Computed values

formula & space group & method & remark & mixing energy relative to Ti$_{2}$NbCo and Ti$_{2}$NbFe in the P4/mmm structure [meV atom⁻¹] \\
\hline
CoFe$_{2}$Nb$_{3}$Ti$_{6}$ & Cmmm & AM05 & doubtful: it includes the strain energy of another functional's geometry & 5.298 \\